Calculated properties

MnBiSe2Br (space group No. 62), (0 0 1) face, 12.7-Å-thick slab
functional: HSEsol
remark: not the ground state; doubtful: it includes the strain energy of another functional's geometry
surface formation energy: 0.34 J/m^2

Sc2Pd4ZnIn (space group No. 166), Sn_In, site fraction 1/4
functional: DFT-r2SCAN
lattice parameter a: 4.540 angstrom
lattice constant c: 22.34 angstrom
average of the 8 shortest interatomic distances from the doping site: 2.823 angstrom
volumetric strain based on volume per atom: 0.017 %

NaIrS2 (space group No. 164)
functional: DFT-r2SCAN
theoretical minimum direct band gap: 1.587 eV

Pb3SnS4 (space group No. 166)
functional: DFT-HSE06
theoretical minimum direct band gap: 0.531 eV

TaNb2MoCo12 (space group I4mm)
functional: DFT-r2SCAN
lattice parameter a: 5.075 angstrom
lattice constant c: 14.36 angstrom

Ti2Ni2Zn3 (space group No. 166), Mn_Ni, site fraction 1/8
functional: DFT-HSE06
electronic density of states near the Fermi level (within about 0.4 eV): 0.393 states/eV per atom

ZrPd2Si2 (space group No. 139), neutral V_Zr, 25-atom cell, μi = μi(pure element)
functional: PET-MAD-S 1.6 (machine-learned potential)
formation enthalpy: 3.32 eV

Cs3ClBr2 (space group P-3m1)
functional: DFT-HSE06
theoretical band gap Eg: 5.54 eV